DFT results

Crystal  Space group  Case  Theory  Remark  Isotropic hyperfine coupling constant a_iso for ¹¹⁵In [MHz]  ¹¹⁵In dipolar hyperfine coupling T (A∥ = A_iso + 2T) [MHz]
bixbyite indium oxide  Ia-3, no. 206  vanadium substitutional on In, charge +1, spin 1/2, on the In site with 6 O at a mean 2.19 Å, about C2 symmetry, nucleus: In with 6 O at 2.11 to 2.26 Å, 3.83 Å from the atom with the most spin, mean of 2 alike  DD-PBE0 on HSE06 geometries  the isotropic part lacks core polarization  18.1  0.56
indium phosphide  -  antisite In on the P sublattice (In_P), charge -1, spin 1/2, about Cs symmetry, nucleus: In with 3 P at 2.58 Å and 1 In at 2.63 Å, 2.63 Å from the atom with the most spin  r²SCAN on HSE06 geometries  the isotropic part lacks core polarization; in a test radical the isotropic part was over 25% off the all-electron value  -110  -1.41
monoclinic IGZO  P2/m, no. 10  Re substitutional on Ga (Re_Ga), Ga and Zn ordered in rows, charge +1, spin 3/2, about C1 symmetry, nucleus: In with 6 O at 2.14 to 2.24 Å, 3.64 Å from the atom with the most spin  DD-PBE0 on HSE06 geometries  the isotropic part lacks core polarization  32.5  1.48